First-principles data

* AuMnTl<sub>2</sub>Br<sub>6</sub> (P1): r²SCAN+U+rVV10 magnetic moment per atom 0.40 Bohr magnetons per atom
* Sc3AlO (P63/mmc): r²SCAN magnetic moment per atom 0.24 Bohr magnetons per atom
* AlPtNi<sub>4</sub> (C2/m): r²SCAN magnetic moment per atom 0.39 Bohr magnetons per atom
* Co<sub>6</sub>YP<sub>4</sub> (P-6m2): r²SCAN magnetic moment per atom 0.00 Bohr magnetons per atom
* Pt<sub>14</sub>RhNb (P4/mmm): r²SCAN magnetic moment per atom 0.07 Bohr magnetons per atom
* PtMn<sub>2</sub>MoN (P4/mmm): r²SCAN magnetic moment per atom 0.00 Bohr magnetons per atom
* KCa3(CO3)4 (R32): r²SCAN magnetic moment per atom 0.05 Bohr magnetons per atom
* Ru<sub>3</sub>Cu<sub>2</sub>O<sub>8</sub> (C2/m): r²SCAN+U magnetic moment per atom 0.00 Bohr magnetons per atom
* Fe<sub>2</sub>Na<sub>3</sub>S<sub>4</sub> (Pnma): r²SCAN magnetic moment per atom 0.00 Bohr magnetons per atom
* NbFe2Pd9 (P4/mmm): r²SCAN magnetic moment per atom 0.00 Bohr magnetons per atom
* IrGaSr<sub>2</sub>O<sub>6</sub> (C2/m): r²SCAN magnetic moment per atom 0.00 Bohr magnetons per atom
* PdLa<sub>4</sub>Si<sub>3</sub> (Pmm2): r²SCAN magnetic moment per atom 0.01 Bohr magnetons per atom
* ZrCoZnAl (F-43m): r²SCAN magnetic moment per atom 0.00 Bohr magnetons per atom
* TiV3In2C2 (P3m1): r²SCAN magnetic moment per atom 0.00 Bohr magnetons per atom
* MnPtO4 (Cmmm): r²SCAN+U magnetic moment per atom 0.53 Bohr magnetons per atom
* V2MoSn (P4/mmm): r²SCAN magnetic moment per atom 0.16 Bohr magnetons per atom
* Ba4Ir (Fdd2): r²SCAN magnetic moment per atom 0.14 Bohr magnetons per atom
* Tl<sub>2</sub>PbCuN<sub>6</sub>O<sub>12</sub> (Fmmm): r²SCAN+U magnetic moment per atom 0.00 Bohr magnetons per atom
* In<sub>2</sub>Pt<sub>9</sub>Mn (P4/mmm): r²SCAN magnetic moment per atom 0.38 Bohr magnetons per atom
* InCaSr2N (P4/mmm): r²SCAN+rVV10 magnetic moment per atom 0.00 Bohr magnetons per atom
* Fe<sub>3</sub>YGe<sub>2</sub> (C2/m): r²SCAN magnetic moment per atom 1.25 Bohr magnetons per atom
* Co<sub>3</sub>Ba<sub>2</sub>F<sub>10</sub> (C2/m): r²SCAN+U magnetic moment per atom 0.00 Bohr magnetons per atom
* Th<sub>2</sub>Ce<sub>3</sub>O<sub>9</sub> (Cm): r²SCAN+U magnetic moment per atom 0.14 Bohr magnetons per atom
* Ti<sub>4</sub>GaSe<sub>4</sub>S<sub>4</sub> (F-43m): r²SCAN magnetic moment per atom 0.00 Bohr magnetons per atom